Computed values

orthorhombic VNiTe2 (Pmna, #53) was studied in r²SCAN, where its bulk elastic modulus equals 26 GPa.